* amorphous In-Ga-Zn oxide (In:Ga:Zn = 2:1:1), O atom (of a hydroxyl; neighbours Zn at 1.98 Å (which has 5 O), In at 2.06 Å (5 O); H at 0.985 Å; 0.98 Å from the defect) at interstitial H (charge +1; as a hydroxyl; nearest metals Zn at 2.5 Å, In at 2.5 Å, In at 2.6 Å, Ga at 2.7 Å and In at 3.1 Å): r2SCAN meta-GGA (remark: such values missed their lab check; a learned potential made the glass; the sign means little, as η is near 1) nuclear quadrupole coupling constant C_Q of ¹⁷O 5.47 MHz, asymmetry parameter η of the electric field gradient tensor 0.84
* amorphous In-Ga mixed oxide with a molar In-to-Ga ratio of 3:1, In atom (neighbours O at 2.09, 2.13, 2.16, 2.17 and 2.35 Å; H at 1.90 Å; nearest metal In at 3.05 Å; 1.9 Å from the defect) at interstitial H (charge -1; as H on metal; nearest metals In at 1.9 Å, In at 2.0 Å, In at 3.2 Å, In at 3.4 Å and In at 3.5 Å): r2SCAN meta-GGA (remark: not checked against measurements; a learned potential made the glass; usually not the lowest form at this charge; without the cell's charged background, about 0.2 eV higher per unit of positive charge; with the core hole its sign may differ) In 1s binding energy shift in the initial-state approximation, relative to the In mean in the pristine film -0.23 eV, In 1s BE shift (initial state only, same atom, defective minus pristine) -0.33 eV
* (010) YF₃, reaction Y* + 3 F* + 3 C2H6(g) → Y vacancy + Y(C2H5)3(g) + 3 HF(g) at a top Y atom (originally bonded to 8 F), 1.66 nm² slab cell: r2SCAN+rVV10 (remark: this method missed its lab check on which materials etch) energy change of the overall reaction per etched atom 14.72 eV
* hydroxylated (1̄11) surface of monoclinic ZrO₂, with 4.5 bridging OH groups per nm², reaction [C4H9S]* + Ru(tmm)(CO)3 → [C4H9S]Ru(tmm)(CO)2* + CO (Ru(tmm)(CO)3 = tricarbonyl(trimethylenemethane)ruthenium) at a full inhibitor layer of butanethiol (bound by BuSH + OH* → C4H9S* + H2O; 3.0 per nm²), less one molecule per cell,, in-plane cell area 1.33 nm²: rev-vdW-DF2//r2SCAN+rVV10 (remark: not checked against measurements; an unconfirmed saddle) transition-state energy referenced to the reactants at infinite separation 0.82 eV, activation energy E_a referenced to the adsorbed state 1.64 eV
* Rh in Fm3̄m, migration of a substitutional Ti impurity atom into a neighboring V_Rh, migration path of 2.69 Å, initial-to-final site vector (0, 0.5, 0.5) in crystal coordinates: r2SCAN + a wind-force scattering model (remark: this method missed its lab check; its sign is often wrong in transition metals) wind effective valence times resistivity, K, with the current parallel to the atomic jump (negative sign for a wind force along the electron flow) 74 μΩ-cm
* reaction MoOF4(g) + 5/2 SiH(CH3)3(g) → Mo(s) + 2 SiF(CH3)3(g) + 1/2 SiF4(g) + CO(g) + 5/2 H2(g) + 1/2 CH4(g): ωB97M(2) with measured sublimation enthalpies (remark: the same calculation in ωB97M-V missed its lab check) reaction enthalpy at 298 K -3.45 eV
* interstitial H₂ molecule in a-InGaZnO of composition In:Ga:Zn = 2:3:1, mean across sites adjacent to voids: r2SCAN meta-GGA (remark: a learned potential made the glass; not checked against measurements) minimum ΔE‡ for H₂ → M–H + OH in one hop (charge state 0) 0.60 eV, barrier height of the easiest single hop of H₂ to a new site, charge state 0 1.01 eV
* H-passivated Si(110) with a single H bonded to every outermost Si atom, reaction Si-H* + PH3 → Si-PH2* + H2, at a gas pressure of 10 Pa, in a 1.25 nm² simulation cell: transition-state theory on ωB97M-V//r2SCAN+rVV10 (remark: r2SCAN+rVV10 missed its lab check on sticking probabilities; with estimated vibrations) Arrhenius activation energy E_a with the adsorbed state as initial state, T = 250 °C 2.46 eV, log10[k(250 °C)/s⁻¹] for the adsorbed precursor state reacting -12.8, decadic logarithm of the reverse reaction rate constant, k in s⁻¹, at 250 °C -10.0, log10 of the reactive sticking probability at 250 °C -25.5
* (Al,Ce):ZrO₂, tetragonal P42/nmc, 6.25% Al plus 3.12% Ce cation-site substitution with compensating vacancies on 1.56% of O sites, σ = 0, single SQS configuration, Zr₂₉Al₂CeO₆₃: r2SCAN+rVV10 (remark: this method missed its lab check; the tetragonal cell is distorted, and is tetragonal only on average) one third of the trace of the static dielectric tensor at fixed strain 36.4, lowest principal static dielectric constant at constant strain 20.3, median principal value of the static relative permittivity tensor, constant strain 43.3, greatest principal value of the static relative permittivity tensor at zero strain change 45.6
* the gas-phase reaction Ni(EtCp)2 → Ni(EtCp)(CH3) + cyclo[C(CH2)CHCHCHCH]: RPBE//PBE0-D3(BJ) (remark: not checked against measurements) enthalpy of reaction at 298 K 182.4 kJ/mol
* gas-phase reaction Hf(CH3O)(MeCp)2(CH3) → Hf(HCHO)(MeCp)2 + CH4: ωB97M-V//PBE0-D3(BJ) (remark: this method missed its lab check on main-group barriers) transition-state enthalpy relative to reactants at 298 K, one step 163.2 kJ/mol
* aqueous equilibrium [Ir(OH)5(H2O)]²⁻ ⇌ [Ir(OH)6]³⁻ + H⁺: ωB97M-V/SMD//B3LYP-D4 with 12 explicit outer waters (remark: this method missed its lab check; the method's mean absolute error on like measurements is 1.6 log units) pK_a at 25 °C 13.7, standard Gibbs energy of reaction (Δ_rG°) at 25 °C 78.0 kJ/mol